DFT results

[PBEsol + transition-state theory with r²SCAN vibrations] zirconium monosilicide (ZrSi) in Cmcm, silicon interstitial (Si_{i}) (remark: the same calculation in r2SCAN missed its lab check on diffusion in compounds): lg D of the migrating defect in the [001] direction (c axis), D in cm² s⁻¹, 300 °C = -18.5
[r²SCAN + transition-state theory with r²SCAN vibrations] vacancy left by removing one Si atom from the Sc/Si-terminated (001) surface of CrB-type ScSi, ideal, unreconstructed surface (remark: this method missed its lab check on pure metals' adatoms; may include the magnetism of the slab's underside; uses lower magnetic states in which it wasn't relaxed): lg D_defect (D in cm²/s, 300 °C, along [100]) = -14.3, lg(δD) for surface mass transport parallel to [100], δD in cm³/s, T = 100 °C, stoichiometric crystal = -39.9, lg(δD) for surface mass transport parallel to [100], δD in cm³/s, T = 300 °C, stoichiometric crystal = -29.4, lg(δD) for surface mass transport parallel to [100], δD in cm³/s, T = 400 °C, stoichiometric crystal = -26.5
[PBEsol + transition-state theory with r²SCAN vibrations] the Si vacancy on Y-terminated CrB-type YSi(010), ideal cut, lowest-energy termination (remark: the same calculation in r2SCAN missed its lab check on pure metals' adatoms; uses lower magnetic states in which it wasn't relaxed; this ideal face wouldn't be stable in equilibrium): lg D_defect (D in cm²/s, 300 °C, along [001]) = -25.4, lg(δD) for surface mass transport parallel to [001], δD in cm³/s, T = 100 °C, stoichiometric crystal = -71.1, lg(δD) for surface mass transport parallel to [001], δD in cm³/s, T = 300 °C, stoichiometric crystal = -49.1, lg(δD) for surface mass transport parallel to [001], δD in cm³/s, T = 400 °C, stoichiometric crystal = -43.0
[PBEsol + transition-state theory with r²SCAN vibrations] Al8Mo3 in C2/m, Al_Mo-V_Mo pair, cell_angle_beta 101 (remark: the same calculation in r2SCAN missed its lab check on diffusion in compounds; a lower path may exist): log₁₀ of the defect's own diffusivity parallel to b (cm²/s, not multiplied by defect concentration) at 300 °C = -35.1
[PBEsol + transition-state theory with r²SCAN vibrations] Al vacancy on the Al/Cu-terminated (20-1) surface of C2/m CuAl, ideal cut, cell with β = 125° (remark: the same calculation in r2SCAN missed its lab check on pure metals' adatoms; a lower form of the defect may exist; another, rearranged cut of this plane is lower; this ideal face wouldn't be stable in equilibrium): log10[Dd (cm²/s)] across [0-10] at T = 300 °C = -8.7, common logarithm of the surface mass-transport product δD (cm³/s) across [0-10] in stoichiometric material at 100 °C = -34.4, common logarithm of the surface mass-transport product δD (cm³/s) across [0-10] in stoichiometric material at 300 °C = -25.3, common logarithm of the surface mass-transport product δD (cm³/s) across [0-10] in stoichiometric material at 400 °C = -22.8
[r²SCAN + transition-state theory with r²SCAN vibrations] RhSi in Pnma, Rh vacancy (remark: this method missed its lab check on diffusion in compounds; a lower path may exist): log₁₀ of the defect's own diffusivity parallel to b (cm²/s, not multiplied by defect concentration) at 300 °C = -25.0
[PBEsol + transition-state theory with r²SCAN vibrations] Os-site vacancy at the Os/Si-terminated surface of the CsCl-type OsSi(110) slab, ideal, unreconstructed surface (remark: the same calculation in r2SCAN missed its lab check on pure metals' adatoms; this ideal face wouldn't be stable in equilibrium): lg D_defect (D in cm²/s, 300 °C, along [001]) = -22.4, lg(δD) for surface mass transport parallel to [001], δD in cm³/s, T = 100 °C, stoichiometric crystal = -44.8, lg(δD) for surface mass transport parallel to [001], δD in cm³/s, T = 300 °C, stoichiometric crystal = -33.1, lg(δD) for surface mass transport parallel to [001], δD in cm³/s, T = 400 °C, stoichiometric crystal = -29.8
[r²SCAN + transition-state theory with r²SCAN vibrations] Nb adatom on the Si-terminated C40 NbSi2(10-11) surface, lowest-energy surface reconstruction found within the (1×1) cell (remark: this method missed its lab check on pure metals' adatoms; its lowest form is Nb on Si's site plus Si adatom; a lower path may exist; uses lower magnetic states in which it wasn't relaxed; this form of the face wouldn't be stable in equilibrium): lg D_defect (D in cm²/s, 300 °C, along [010]) = -15.1, lg(δD) for surface mass transport parallel to [010], δD in cm³/s, T = 100 °C, stoichiometric crystal = -43.7, lg(δD) for surface mass transport parallel to [010], δD in cm³/s, T = 300 °C, stoichiometric crystal = -32.4, lg(δD) for surface mass transport parallel to [010], δD in cm³/s, T = 400 °C, stoichiometric crystal = -29.3
[RPBE + transition-state theory with r²SCAN vibrations] atomic Ca(ads) on the Ca-terminated (010) plane of CrB-type CaSi, lowest-energy termination, no surface reconstruction (remark: the same calculation in r2SCAN missed its lab check on pure metals' adatoms; uses lower magnetic states in which it wasn't relaxed): lg D_defect (D in cm²/s, 300 °C, along [001]) = -5.7, lg(δD) for surface mass transport parallel to [001], δD in cm³/s, T = 100 °C, stoichiometric crystal = -34.0, lg(δD) for surface mass transport parallel to [001], δD in cm³/s, T = 300 °C, stoichiometric crystal = -25.4, lg(δD) for surface mass transport parallel to [001], δD in cm³/s, T = 400 °C, stoichiometric crystal = -23.0
[PBEsol + transition-state theory with r²SCAN vibrations] adsorbed Si atom on Ru/Si-terminated RuSi(211) (CsCl type), ideal, unreconstructed surface (remark: the same calculation in r2SCAN missed its lab check on pure metals' adatoms; this ideal face wouldn't be stable in equilibrium): lg D_defect (D in cm²/s, 300 °C, along [01-1]) = -15.1
[PBEsol + transition-state theory with r²SCAN vibrations] copper (Cu) in Fm-3m, bound pair of Cu vacancies (remark: the same calculation in r2SCAN missed its lab check on diffusion in compounds, but not in pure metals): base-10 logarithm of the defect diffusivity in cm²/s at 300 °C = -7.1
[RPBE + transition-state theory with r²SCAN vibrations] adsorbed Rh atom on Al/Rh-terminated RhAl(110) (CsCl type), ideal, unreconstructed surface (remark: the same calculation in r2SCAN missed its lab check on pure metals' adatoms; uses lower magnetic states in which it wasn't relaxed): lg D_defect (D in cm²/s, 300 °C, along [001]) = -9.6, lg(δD) for surface mass transport parallel to [001], δD in cm³/s, T = 100 °C, stoichiometric crystal = -43.9, lg(δD) for surface mass transport parallel to [001], δD in cm³/s, T = 300 °C, stoichiometric crystal = -31.8, lg(δD) for surface mass transport parallel to [001], δD in cm³/s, T = 400 °C, stoichiometric crystal = -28.5
[RPBE + transition-state theory with r²SCAN vibrations] the Si adatom on Si-terminated MnP-type PdSi(100), ideal cut (remark: the same calculation in r2SCAN missed its lab check on pure metals' adatoms; a lower path may exist; another, rearranged cut of this plane is lower; this ideal face wouldn't be stable in equilibrium): lg D_defect (D in cm²/s, 300 °C, along [010]) = -5.7
[PBEsol + transition-state theory with r²SCAN vibrations] Ru2Si in Pnma, V_Ru–V_Si complex (remark: the same calculation in r2SCAN missed its lab check on diffusion in compounds; its lowest form is 2 × Ru vacancy plus Ru on Si's site; a lower path may exist): log₁₀ of the defect's own diffusivity parallel to b (cm²/s, not multiplied by defect concentration) at 300 °C = -18.5
[r²SCAN + transition-state theory with r²SCAN vibrations] the Ca adatom on Al-terminated I4/mmm Al4Ca(112), ideal cut, lowest-energy termination (remark: this method missed its lab check on pure metals' adatoms): lg D_defect (D in cm²/s, 300 °C, along [-110]) = -8.3, lg(δD) for surface mass transport parallel to [-110], δD in cm³/s, T = 100 °C, stoichiometric crystal = -31.9, lg(δD) for surface mass transport parallel to [-110], δD in cm³/s, T = 300 °C, stoichiometric crystal = -24.1, lg(δD) for surface mass transport parallel to [-110], δD in cm³/s, T = 400 °C, stoichiometric crystal = -21.9
[RPBE + transition-state theory with r²SCAN vibrations] iridium monosilicide (IrSi) in Pnma, V_Ir–V_Si complex (remark: the same calculation in r2SCAN missed its lab check on diffusion in compounds; the perfect crystal would probably distort at 0 K; a lower path may exist; the crystal distorts easily, so it may depend on the cell): log₁₀ of the defect's own diffusivity parallel to b (cm²/s, not multiplied by defect concentration) at 300 °C = -13.8